Simulation summary

reaction MoO2(acac)2* → MoO2(acac)* + acac* on Mo(321), acac: acetylacetonate; rev-vdW-DF2 (remark: the barrier may be far too high, as the path may not begin at the reactant's lowest pose; the saddle is mainly another motion than the bond's breaking); d(Mo–O) at the transition state for the bond being cleaved 2.11 Å; rigid-slab imaginary frequency at the first-order saddle point, given as a positive number 67 cm-1; Q_ads^TS (Bader, net) -2.29 e; change in forward activation energy on including zero-point energy 0.06 eV
the reaction Mo(NH)(OH)* → Mo(NH)* + OH* on Mo/N-terminated β-Mo2N(001); rev-vdW-DF2 (remark: the program warned about an electronic state); d(Mo–O) at the transition state for the bond being cleaved 3.10 Å; rigid-slab imaginary frequency at the first-order saddle point, given as a positive number 147 cm-1; Q_ads^TS (Bader, net) -0.89 e; change in forward activation energy on including zero-point energy -0.04 eV
MoO2Br2_ads → MoOBr2_ads + O_ads on silicon-terminated Mo3Si(110); rev-vdW-DF2 (remark: it probably has a faster way to split); d(Mo–O) at the transition state for the bond being cleaved 2.70 Å; rigid-slab imaginary frequency at the first-order saddle point, given as a positive number 214 cm-1; Q_ads^TS (Bader, net) -2.85 e; change in forward activation energy on including zero-point energy -0.03 eV
MoO2I2(ads) → MoOI2(ads) + O(ads) on Si-terminated tetragonal MoSi2(112); rev-vdW-DF2 (remark: the surface itself rearranges); d(Mo–O) at the transition state for the bond being cleaved 2.72 Å; rigid-slab imaginary frequency at the first-order saddle point, given as a positive number 77 cm-1; Q_ads^TS (Bader, net) -2.62 e; change in forward activation energy on including zero-point energy 0.00 eV